First-principles data

Crystal  Symmetry  Case  Method  Result
hexagonal Ca₃CuGa₃Sn₂  P6̄2m, No. 189  119Sn Mössbauer spectrum  r²SCAN  chemical isomer shift of tin relative to SnO₂ or CaSnO₃ 2.05 mm/s; quadrupolar splitting for Sn 2.15 mm/s; electric field gradient Vzz at Sn -25.9 ×10²¹ V/m²; quadrupole asymmetry parameter for tin 0.00
tetragonal MnRh₆Sn  P4/mmm, No. 123  119Sn Mössbauer spectrum  r²SCAN  chemical isomer shift of tin relative to SnO₂ or CaSnO₃ 1.30 mm/s; quadrupolar splitting for Sn -0.04 mm/s; electric field gradient Vzz at Sn 0.38 ×10²¹ V/m²; quadrupole asymmetry parameter for tin 0.95
monoclinic CH₃NH₃SnCl₃  Pm, No. 6  119Sn Mössbauer spectrum  r²SCAN+rVV10  chemical isomer shift of tin relative to SnO₂ or CaSnO₃ 3.85 mm/s; quadrupolar splitting for Sn 0.86 mm/s; electric field gradient Vzz at Sn -10.3 ×10²¹ V/m²; quadrupole asymmetry parameter for tin 0.14
hexagonal Mg₃Ru₂PdSn₃  P6̄2m, No. 189  119Sn Mössbauer spectrum  r²SCAN  chemical isomer shift of tin relative to SnO₂ or CaSnO₃ 1.64 mm/s; quadrupolar splitting for Sn -0.88 mm/s; electric field gradient Vzz at Sn 10.4 ×10²¹ V/m²; quadrupole asymmetry parameter for tin 0.29
CaY2SnN  P4/mmm  119Sn Mössbauer spectrum  r²SCAN  chemical isomer shift of tin relative to SnO₂ or CaSnO₃ 1.63 mm/s; quadrupolar splitting for Sn -0.20 mm/s; electric field gradient Vzz at Sn 2.41 ×10²¹ V/m²; quadrupole asymmetry parameter for tin 0.00
Ba2NpSnS6  P21/c  119Sn Mössbauer spectrum  r²SCAN+rVV10  chemical isomer shift of tin relative to SnO₂ or CaSnO₃ 1.10 mm/s; quadrupolar splitting for Sn -0.10 mm/s; electric field gradient Vzz at Sn 1.05 ×10²¹ V/m²; quadrupole asymmetry parameter for tin 0.96
monoclinic AgSnSb₂Te₄  P2/m, No. 10  119Sn Mössbauer spectrum  r²SCAN+rVV10  chemical isomer shift of tin relative to SnO₂ or CaSnO₃ 3.10 mm/s; quadrupolar splitting for Sn -0.09 mm/s
triclinic Na₂PdSnF₈  P1̄, No. 2  119Sn Mössbauer spectrum  r²SCAN  chemical isomer shift of tin relative to SnO₂ or CaSnO₃ -0.24 mm/s; quadrupolar splitting for Sn -1.18 mm/s; electric field gradient Vzz at Sn 14.0 ×10²¹ V/m²; quadrupole asymmetry parameter for tin 0.35
orthorhombic SrSnSe₂  Pmc2₁, No. 26  119Sn Mössbauer spectrum  r²SCAN+rVV10  chemical isomer shift of tin relative to SnO₂ or CaSnO₃ 3.06 mm/s; quadrupolar splitting for Sn 1.51 mm/s; electric field gradient Vzz at Sn -18.1 ×10²¹ V/m²; quadrupole asymmetry parameter for tin 0.12
Ba2CeSnS6  P21/c  119Sn Mössbauer spectrum  r²SCAN+rVV10  chemical isomer shift of tin relative to SnO₂ or CaSnO₃ 1.03 mm/s; quadrupolar splitting for Sn -0.11 mm/s; electric field gradient Vzz at Sn 1.20 ×10²¹ V/m²; quadrupole asymmetry parameter for tin 0.68
rhombohedral In₄GaSn₂  R3̄m, No. 166  119Sn Mössbauer spectrum  r²SCAN  chemical isomer shift of tin relative to SnO₂ or CaSnO₃ 2.47 mm/s; quadrupolar splitting for Sn -0.55 mm/s; electric field gradient Vzz at Sn 6.61 ×10²¹ V/m²; quadrupole asymmetry parameter for tin 0.00
SnTe3  Cmcm  119Sn Mössbauer spectrum  r²SCAN+rVV10  chemical isomer shift of tin relative to SnO₂ or CaSnO₃ 3.12 mm/s; quadrupolar splitting for Sn 0.21 mm/s; electric field gradient Vzz at Sn -2.57 ×10²¹ V/m²; quadrupole asymmetry parameter for tin 0.01
tetragonal Gd₂Au₂Sn  P4/mbm, No. 127  119Sn Mössbauer spectrum  r²SCAN  chemical isomer shift of tin relative to SnO₂ or CaSnO₃ 2.00 mm/s; quadrupolar splitting for Sn -0.19 mm/s; quadrupole asymmetry parameter for tin 0.00
monoclinic Pd₈SnTe₂  Cm, No. 8  119Sn Mössbauer spectrum  r²SCAN  chemical isomer shift of tin relative to SnO₂ or CaSnO₃ 1.61 mm/s; quadrupolar splitting for Sn -0.80 mm/s; electric field gradient Vzz at Sn 8.60 ×10²¹ V/m²; quadrupole asymmetry parameter for tin 0.89
monoclinic PdAu₄Sn  C2/m, No. 12  119Sn Mössbauer spectrum  r²SCAN  chemical isomer shift of tin relative to SnO₂ or CaSnO₃ 2.07 mm/s; quadrupolar splitting for Sn 0.91 mm/s; electric field gradient Vzz at Sn -10.7 ×10²¹ V/m²; quadrupole asymmetry parameter for tin 0.40
monoclinic tin(II) metaphosphate  P2₁/c, No. 14  119Sn Mössbauer spectrum  r²SCAN+rVV10  chemical isomer shift of tin relative to SnO₂ or CaSnO₃ 3.66 mm/s; quadrupolar splitting for Sn 1.61 mm/s; electric field gradient Vzz at Sn -19.4 ×10²¹ V/m²; quadrupole asymmetry parameter for tin 0.08